According to r²SCAN on r²SCAN+rVV10 geometries, the adsorbed product of the step Cr(CO)6 → Cr(CO)5* + CO on β-Si3N4 (0001) facet functionalized with NH2 at 6.0/nm² and NH at 6.0/nm² (at a coverage of 0.67/nm²) (remark: the product may have lower forms) has a shift of the vacuum level by the adsorbate (relative to the adsorbate-free surface) of 1.27 eV.
According to PBEsol, Zn/Zr co-substituted Al0.75Sc0.25N in the layered hexagonal phase, kept flat, with cation-site fractions of 2.08% and 2.08%, respectively (unstressed, disorder represented by a single Al34Sc12ZrZnN48 quasirandom cell) (remark: not checked against measurements) has an energy relative to the wurtzite phase of 74.7 meV per formula unit.
According to r2SCAN, an O atom (bonded to 3 Ga; 3.12 Å from the defect) (the higher in coupling of 2 such) at an O vacancy (charge +2; the missing O was bonded to 3 Ga; nearest metals Ga at 1.7 Å, Ga at 2.0 Å, Ga at 2.8 Å, Ga at 3.3 Å and Ga at 3.3 Å) in amorphous-phase Ga2O3 (remark: such values missed their lab check; a learned potential made the glass; includes a lasting rearrangement of the glass) has a quadrupole coupling C_Q of ¹⁷O of 6.27 MHz and a field-gradient asymmetry η of 0.21.
At the LAK on r²SCAN geometries level, a Ga atom (bonded to 5 O; 3.92 Å from the defect) at an O vacancy (charge +2; the missing O was bonded to 2 In and 1 Ga; nearest metals In at 2.3 Å, Ga at 2.3 Å, In at 2.4 Å, Ga at 3.2 Å and In at 3.4 Å) in amorphous indium-gallium oxide (3:1 In:Ga) (remark: such values missed their lab check; a learned potential made the glass; includes a lasting rearrangement of the glass; the sign means little, as η is near 1) shows a quadrupole coupling C_Q of ⁷¹Ga of 10.2 MHz.
At the HSE06 level, the Cl-As pair (Cl_{C}–As_{Si}) in 4H-carborundum [No. 186] (most stable configuration of each charge state) (remark: not checked against measurements) shows a relaxation volume (charge +1, Fermi level at the valence band top) of 15.8 Å³, a relaxation volume (charge +1, Fermi level at the conduction band bottom) of 16.2 Å³, a slope of the formation energy with tensile biaxial strain in the (001) plane (charge +1, Fermi level at the valence band top) of -420 meV/%, a slope of the formation energy with tensile strain under uniaxial stress along [100] (charge +1, Fermi level at the valence band top, minimum over orientations) of -175 meV/% and a slope of the formation energy with tensile strain under uniaxial stress along [100] (charge +1, Fermi level at the valence band top, maximum over orientations) of -149 meV/%.
At the r2SCAN level, a Zn atom (bonded to 3 O and 1 H; to 4 O without the defect; 1.54 Å from the defect) at an O vacancy holding one H (charge -1; as H on metal; the missing O was bonded to 1 Ga and 2 Zn; nearest metals Ga at 1.5 Å, Zn at 1.5 Å, Zn at 1.9 Å, Zn at 3.1 Å and Zn at 3.2 Å) in amorphous gallium-zinc oxide (1:5 Ga:Zn) (remark: not checked against measurements; a learned potential made the glass; it may ionize in a larger cell; metals trap two of the electrons, and in HSE06 such forms are almost never as stable as charge +1; without the cell's charged background, about 0.2 eV higher per unit of positive charge; with the core hole its sign may differ) shows an initial-state Zn 1s binding-energy shift (relative to its element's mean in the defect-free film) of 0.39 eV and an initial-state Zn 1s binding-energy shift (relative to the same atom without the defect) of 0.84 eV.
According to PBEsol ΔSCF on r²SCAN+rVV10 geometries, an O atom (bonded to C, and to Ru of the surface; accepting an H bond from O) of intact adsorbed 2,2,6,6-tetramethyl-3,5-heptanedione (enol) on bare Ru(0001) (coverage 0.63 per nm²) (remark: not checked against measurements) has a core-level O 1s binding-energy shift (relative to O bonded to C in gaseous Hthd, after adding the adsorbate-free surface's work function) of -1.17 eV.
According to PBEsol, a freestanding (100) thin film (t = 1.21 nm) of nickel (Ni) [No. 225] (7-atomic-layer film with current flowing along [001] at 300 K) (remark: not checked against measurements) has a ballistic conductance per width (Fermi level shifted by -0.2 eV) of 25.7 G₀/nm, a ballistic conductance per width (Fermi level shifted by -0.1 eV) of 26.0 G₀/nm, a ballistic conductance per width (Fermi level shifted by +0.1 eV) of 24.4 G₀/nm and a ballistic conductance per width (Fermi level shifted by +0.2 eV) of 21.9 G₀/nm.
At the r²SCAN+rVV10 level, the ligand transfer O* + CF4 → O-CF3* + F*, which hands F to a top Hf atom (originally bonded to 5 O) on bare amorphous HfO2 (1.19 nm² cell) (remark: one patch of a glass that a learned potential made) shows a length of the new F-Hf bond in the product of 1.89 Å and a length of the new C-O bond in the product of 1.34 Å.
At the DD-RSH-CAM level, Re incorporated on the Y sublattice in YAG (yttrium aluminum garnet) shows a distance from the Re atom to its nearest neighbour, O (charge +4) of 1.99 Å, a displacement of the Re atom from the lattice site (charge +4) of 0.02 Å, a distance from the Re atom to its nearest neighbour, O (charge +3) of 2.02 Å, a displacement of the Re atom from the lattice site (charge +3) of 0.00 Å, a distance from the Re atom to its nearest neighbour, O (charge +2) of 2.10 Å and a displacement of the Re atom from the lattice site (charge +2) of 0.00 Å.
According to r²SCAN+rVV10, the reaction In-O + H2S → In-SH + H-O of one molecule with one In-O bond in vitreous InGaZnO4 (reaction product at a typical 2.13 Å bond, attacked In 6-fold coordinated by O, leaving O bound to 1 Ga and 2 In at 98° and 136° to the bond) (remark: a learned potential made the glass; other bonds change too; the molecule falls apart with no barrier) has a Bader charge of the attacked In of 1.83 e, a Bader charge of the leaving O of -1.30 e, a Bader charge of the molecule's S of -0.49 e and a Bader charge of the transferred H of 0.61 e.
According to TASK, a Si DB backed by three N atoms near the GaN(1-100)/Si3N4 interface (4.5 Å into the a-Si3N4 from interface 1) (remark: one site in one model; the same calculation in HSE06 missed its lab check) has a transition level above valence band of GaN (+1/-1) of 2.93 eV.
According to LAK on r²SCAN geometries, a Zn atom (bonded to 4 O; 3.80 Å from the defect) at an O vacancy holding one H (charge -1; as H on metal; the missing O was bonded to 2 In, 1 Ga and 1 Zn; nearest metals Ga at 2.1 Å, In at 2.1 Å, Zn at 2.5 Å, In at 2.5 Å and In at 3.6 Å) in amorphous In-Ga-Zn oxide (In:Ga:Zn = 3:2:1) (remark: such values missed their lab check; a learned potential made the glass; metals trap two of the electrons, and in HSE06 such forms are almost never as stable as charge +1; includes a lasting rearrangement of the glass) has a quadrupole coupling C_Q of ⁶⁷Zn of 36.4 MHz.
At the r²SCAN+rVV10 level, the etch step CCl4(g) → CCl3 (on 1 Ir) + Cl (on 1 Ir), where the CCl3 is held only through its Cl, with no bond from its C to the surface (CCl4 breaking its C-Cl bond) on clean (110) surface of IrO2 (cell area 1.20 nm²) shows a Cl-C distance at the transition state (a bond that the reaction breaks) of 2.40 Å and a lower bound on the transition state's imaginary frequency of 128 cm-1.
According to optB88-vdW//rev-vdW-DF2, Al(C2H5)3 adsorbate on gamma-TiAl(110) (Al termination) precovered with I at 6.6 nm⁻² (A = 1.37 nm²) (remark: the same calculation in rev-vdW-DF2 missed its lab check on clean surfaces; the surface itself rearranges; an adsorbed state may be short-lived; it may split as it lands; may include a further rebuilding of the surface; it binds differently on the clean surface) has a change in adsorption energy from the clean surface (positive if weaker) of 0.21 eV.
According to RPBE//rev-vdW-DF2, the reaction Rh(EtCp)* + O* → Rh(cyclo[C(CHCH3)CHCHCHCH])* + OH* on Rh(100) (remark: the barrier may be too low, as DFT didn't follow the whole path) has an activation barrier from the separately adsorbed reactants of 0.96 eV.
According to RPBE on r²SCAN geometries, Ni diffusion via vacancies in elemental silver (Ag) [No. 225] (substituting for Ag, as a complex with a vacant Ag site) has a magnetic moment of Ni (at the transition state) of 0.53 μB.
According to rev-vdW-DF2//r²SCAN+rVV10, the reaction Ga(CH3)3(g) + H* → Ga(CH3)2* + CH4(g) (exchange with a surface group; the two bonds swap partners) at a surface Si atom on Si(111)-H surface (surface supercell of 1.15 nm²) (remark: not checked against measurements) has an adsorption energy before reaction (negative if bound) of -0.38 eV, a reaction energy (from the separated reactants to the separated products) of -0.93 eV, a reaction energy (from the separated reactants to the adsorbed products, before desorption) of -1.04 eV and a desorption energy of the gaseous product of 0.11 eV.
According to r²SCAN+rVV10, the reaction Si-O + NH3 → Si-NH2 + H-O of one molecule with one Si-O bond in vitreous Zn2SiO4 (local environment of one typical 1.64 Å bond: 4 O around the attacked Si, 1 Si and 2 Zn around the leaving O, whose remaining bonds make 121° and 125° with that bond) (remark: barely checked against measurements; a learned potential made the glass; other bonds change too; probably about 0.2 eV too low, to judge by coupled cluster on molecules; the search is unsure in glasses with a metal; the highest of 2 saddles; includes the molecule's move from another atom, where it may react more easily; a higher saddle may lie on the way) has an activation barrier (from the molecule's lowest state beside the bond) of 1.37 eV.
According to PBEsol on r²SCAN+rVV10 geometries, an unsupported 6-cation-layer Hf0.5Zr0.5O2 (-111) slab cleaved from the monoclinic P21/c phase (Hf and Zr in alternate planes, bare, doped with 1 Ta for Hf and 1 N for O per 44 Å² cell, dopants in the second cation layer) (remark: the same calculation in r2SCAN+rVV10 missed its lab check) has a segregation energy from the film's middle (negative if favorable) of -0.184 eV per Ta.
According to r²SCAN ΔSCF on HSE06 geometries, a Si atom (bonded to 4 C at 1.87 to 1.93 Å; 3.0 Å from the defect's centre; 3.8 Å into the 4H-SiC from the interface) at a Si vacancy (charge +1; spin moment 1 μB; 2.2 Å into the 4H-SiC from the interface) in a stack of SiO2 layer on the 4H-SiC(11-20) surface (remark: atoms' shifts narrowly missed their lab check; one small model of the interface; the mean of any spin-split line; includes a wider rearrangement of the stack; atoms move off their sites; the frozen core made Si's shifts 12% too large in test molecules) has a core-level Si 2p binding-energy shift (relative to the mean line inside the 4H-SiC without the defect) of 0.47 eV.
According to HSE06, As on In's site in zinc-blende InP [F-43m] (net spin 0 μB at charge +2 and 1 μB at charge +1) (remark: from an extrapolated curve; such barriers missed their lab check, and real ones can be far lower) has a classical capture barrier from the configuration-coordinate curves (electron capture at charge +2) of 0.22 eV.
At the HSE06-D3(BJ)//r²SCAN+rVV10 level, the etch step *InCl2 + Cl2(g) → *InCl2-Cl + Cl (on 1 As) (Cl2 splitting its Cl-Cl bond; once the site has reacted with 2 Cl2) on bare InAs(110) (1.57 nm² cell) (remark: not checked against measurements) shows an adsorption energy before reaction (negative if bound) of -0.48 eV and an energy of the same dissociation (from the separated reactants to its lowest product found, which may be bonded otherwise than in the equation) of -2.61 eV.
According to r²SCAN+rVV10 on rescaled r²SCAN geometries, boron trapped by the tantalum vacancy in Ta2AlC [No. 194] (B coordinated by 2 Al and 4 Ta, one Al displaced from its own site onto the Ta sublattice, vacancy formation energy included, B supplied by B2H6 with H2 released, removed Ta referenced to elemental Ta) (remark: not checked against measurements; a site further from the vacancy may bind it more) has a solution energy (without zero-point energy) of 4.26 eV and a solution energy (with zero-point energy from r2SCAN) of 3.87 eV.
According to r2SCAN, a normal Si–Si bond plus one extra F atom near the interface of SiO2 with strain-relaxed Si0.5Ge0.5(001) (0.7 angstroms inside the Si0.5Ge0.5 from interface 2) (remark: one site in one model; the passivant doesn't stay bonded at the defect; not checked against measurements) has a passivation reaction energy (negative if exothermic) exchanging atoms with F2 molecules (Fermi level at mid-gap of Si0.5Ge0.5) of -3.13 eV and a passivation reaction energy (negative if exothermic) from HF, releasing 1/2 H2 (Fermi level at mid-gap of Si0.5Ge0.5) of -0.32 eV.
At the r2SCAN level, Ta_Ti in a-Ti35Al15N50 (mean of the per-site values) (remark: not checked against measurements; a learned potential made the glass; some hops don't start from their lowest state; sites were chosen for an easy hop of the host's atom) shows a binding energy to a neighbouring Ti vacancy (positive if they attract) of 0.10 eV.
At the ωB97X-D3(BJ) level, the gas-phase ligand-exchange reaction TaH2(CH3)Cl2 + SiH4 → TaH3Cl2 + SiH3CH3 shows a Ta-H distance (new bond in the first product) of 1.73 Å, a Ta-H Mayer bond order (new bond in the first product) of 0.95, a Hirshfeld charge on the Ta in the first product of 0.52 e, a Si-C distance (new bond in the second product) of 1.87 Å, a Si-C Mayer bond order (new bond in the second product) of 1.10 and a Hirshfeld charge on the Si in the second product of 0.31 e.
According to r2SCAN, a Ga atom (bonded to 4 O; to 5 O without the defect; 2.36 Å from the defect) at an O vacancy (charge +2; the missing O was bonded to 1 In and 2 Ga; nearest metals Ga at 2.4 Å, Ga at 2.6 Å, In at 2.6 Å, In at 3.0 Å and Ga at 3.1 Å) in amorphous indium-gallium oxide (1:5 In:Ga) (remark: such values missed their lab check; a learned potential made the glass; includes a lasting rearrangement of the glass) has a quadrupole coupling C_Q of ⁷¹Ga of -12.0 MHz and a field-gradient asymmetry η of 0.16.
At the HSE06 level, a Si vacancy near the SiO2/Si0.75Ge0.25(110) interface (Si0.75Ge0.25 strained to Si) (2.6 Å deep in Si0.75Ge0.25 from interface 2, site coordinated by 2 Ge and 2 Si) (remark: one site in one model; includes a wider rearrangement of the stack; this method missed its lab check) shows a transition level above valence band of Si0.75Ge0.25 (0/-1) of 0.53 eV, a transition level below conduction band of Si0.75Ge0.25 (0/-1) of 0.37 eV, a transition level above valence band of amorphous SiO2 (0/-1) of 4.39 eV and a transition level below conduction band of amorphous SiO2 (0/-1) of 3.08 eV.
According to HSE06, Hf on Al's site next to a vacancy of N in wurtzite AlN [P63mc] (charge -1, spin 1/2, about C1 symmetry, nucleus: Al with 3 N at 1.93 to 1.96 Å, 2.84 Å from the atom with the most spin) (remark: the isotropic part lacks core polarization) has an isotropic ²⁷Al hyperfine coupling a of 190 MHz and an axial ²⁷Al hyperfine coupling b (A∥ = a + 2b) of 14.2 MHz.
At the r²SCAN on HSE06 geometries level, the vacancy-Si pair (V_{O}–Si_{Ge}) in tetragonal germanium oxide (charge +1, spin 1/2, about C2v symmetry, nucleus: O with 3 Ge at 1.87 to 1.93 Å, 1.87 Å from the atom with the most spin) (remark: this charge is never the stable one) shows a quadrupole coupling eQVzz/h of ¹⁷O of 8.85 MHz and a net spin on the atom (in its Voronoi cell) of 0.106 electrons.
At the HSE06 level, interstitial Se in zinc(II) selenide (ZnSe) (N↑ − N↓ equivalent to 1 μB at q = +1 and 0 μB at q = 0) (remark: from an extrapolated curve; such barriers missed their lab check, and real ones can be far lower) shows a classical capture barrier from the configuration-coordinate curves (hole capture at charge 0) of 0.01 eV.